Formula; Space group; System; expt.; Functional; Result
Ti₃WO₈; Cmmm; -; -; DFT-PBE; "lattice constant a 6.597 Å; lattice constant b 6.719 Å; lattice constant c 5.911 Å; density 5.773 g/cm³; mean distance to the nearest neighbour 1.961 Å"
CuAgCo; Imm2; -; -; DFT-PBEsol; "lattice constant a 2.626 Å; lattice constant b 3.583 Å; lattice constant c 8.235 Å; density 9.873 g/cm³; mean distance to the nearest neighbour 2.557 Å; shortest distance from Cu to its first shell of neighbours 2.522 Å"
Pb2BiTaO6; P4/mmm; at 12 GPa; -; DFT-PBE; "lattice constant a 4.152 Å; lattice constant c 8.338 Å; density 10.40 g/cm³; mean distance to the nearest neighbour 2.200 Å; shortest distance from Bi to its first shell of neighbours 2.076 Å; longest distance from Bi to its first shell of neighbours 2.247 Å"
bcc nickel; -; -; "Ni (bcc, Im-3m): a = 2.82 Å (film, for GaAs(001), epitaxial on GaAs(001), grown at 170 K); Ni (fcc, Fm-3m): density 8.8 g/cm³ (293 K)"; DFT (LDA); "lattice constant a 2.720 Å; density 9.684 g/cm³; mean distance to the nearest neighbour 2.356 Å"
wolfram (W); Im3̄m; -; a = 3.17 Å (bcc), density 19400 kg/m³ (298 K); DFT (LDA); "lattice constant a 3.143 Å; density 19.67 g/cm³; mean distance to the nearest neighbour 2.722 Å"
CoNi3; I4/mmm; -; -; DFT-PBEsol; "lattice constant a 3.460 Å; lattice constant c 6.974 Å; density 9.350 g/cm³; mean distance to the nearest neighbour 2.446 Å; shortest distance from Co to its first shell of neighbours 2.446 Å; longest distance from Co to its first shell of neighbours 2.456 Å"
Zr₃GeO₈; I4̄2m; -; a = 5.005, c = 10.55 Å (neutron diffraction); DFT-PBEsol; "lattice constant a 5.003 Å; lattice constant c 10.43 Å; density 6.035 g/cm³; mean distance to the nearest neighbour 1.946 Å; shortest distance from O to its first shell of neighbours 1.785 Å; longest distance from O to its first shell of neighbours 2.164 Å"
AuLa₂Ge₃Si₃; Amm2; external pressure of 1 GPa; -; DFT-PBEsol; "lattice constant a 4.149 Å; lattice constant b 4.036 Å; lattice constant c 22.33 Å; density 6.900 g/cm³; mean distance to the nearest neighbour 2.571 Å"
GeSi₂N₄; P2₁/m; -; -; DFT-PBEsol; "lattice constant a 7.766 Å; lattice constant b 2.976 Å; lattice constant c 7.805 Å; density 3.916 g/cm³; mean distance to the nearest neighbour 1.754 Å; β of the conventional cell 119.6 °"
delta-titanium(II) hydride; Fm3̄m; external pressure of 6 GPa; TiH2 (fcc, Fm-3m) at ambient pressure: a = 4.44 Å (made by self-propagating combustion synthesis, X-ray diffraction), density 3.75 g/cm³; DFT-PBE; "lattice constant a 4.365 Å; density 3.985 g/cm³; mean distance to the nearest neighbour 1.890 Å; shortest distance from Ti to its first shell of neighbours 1.890 Å; longest distance from Ti to its first shell of neighbours 1.890 Å; change in volume -3.873 %"
In₈Cu₂AuAg; P422; -; -; DFT-PBEsol; "lattice constant a 6.731 Å; lattice constant c 5.420 Å; density 9.133 g/cm³; mean distance to the nearest neighbour 2.821 Å"
Si₇C; P4̄3m; -; -; DFT-r2SCAN; "lattice constant a 5.169 Å; density 2.508 g/cm³; mean distance to the nearest neighbour 2.130 Å"